First-principles data

## BeCd4Te5 in I-4, Tl substituting for Cd, 1 in 12
mBEEF results
remark: doubtful: the moment doesn't fit the electron count, so bands are partly filled on this k-mesh
net spin magnetic moment per cell: 0.765 Bohr magnetons
largest local spin magnetic moment μ_spin: 0.132 Bohr magnetons

## SrSeO4 in P21/c, Sc substituting for Sr, 1 in 4
r2SCAN results
net spin magnetic moment per cell: 1 Bohr magnetons
largest local spin magnetic moment μ_spin: 0.339 Bohr magnetons

## Ruddlesden-Popper Ba2SnO4 in I4/mmm, Rb substituting for Ba, 1 in 10
mBEEF results
net spin magnetic moment per cell: 1 Bohr magnetons
largest local spin magnetic moment μ_spin: 0.110 Bohr magnetons

## Sr2PbO4-type Cd2SnO4, Co_Cd, substitution level 1/8
r2SCAN+rVV10 results
net spin magnetic moment per cell: 3 Bohr magnetons
largest local spin magnetic moment μ_spin: 2.659 Bohr magnetons